Computed values

Q: What does HISS give for interstitial H atom in the vicinity of the a-HfO₂/a-Al₂O₃ interface (distance to interface 1 = 5.8 Å, in a-HfO₂, CN(O) = 1 at q = +1, CN(Hf) = 3 at q = -1, E_F - E_VBM(a-HfO₂) = 0, μ referenced to H₂ molecules) (remark: one site in one model; not checked against measurements)?
A: The formation energy of the defect with charge q = +1 is -4.06 eV.

Task: estimate the HSE06 hybrid DFT result for a lanthanum-for-hafnium substitution next to a zirconium-for-hafnium substitution in monoclinic HfO₂ (charge +1, spin 1, about C1 symmetry, nucleus: Hf with 7 O at 2.00 to 2.30 Å, 3.98 Å from the atom with the most spin) (remark: the isotropic part lacks core polarization).
Answer: isotropic hyperfine coupling constant of ¹⁷⁷Hf -11.8 MHz and ¹⁷⁷Hf anisotropic hyperfine parameter b (A∥ = a + 2b) 0.59 MHz